Calculated properties

formula; system; method; remark; ΔE_elec of reaction [eV]; ΔG at 200 °C with each gas at 1 bar [eV]; ΔG at 300 °C with each gas at 1 bar [eV]; ΔG at 400 °C with each gas at 1 bar [eV]
reaction Mo((CH3)3CN)2Cl2(g) → Mo(s) + 2 CH3C(CH2)CH3(g) + Cl2(g) + H2(g) + N2(g); -; r2SCAN+rVV10//rev-vdW-DF2; this method missed its lab check, putting depositions too far uphill; 5.09; 1.88; 1.30; 0.72
reaction Ru(PhEt)(chd)(g) + 16 N2O(g) → Ru(s) + C6H6(g) + 8 CO2(g) + 6 H2(g) + 16 N2(g); PhEt: ethylbenzene, chd: 1,3-cyclohexadiene; RPBE//rev-vdW-DF2; this method missed its lab check, putting depositions too far uphill; -37.81; -49.01; -50.96; -52.95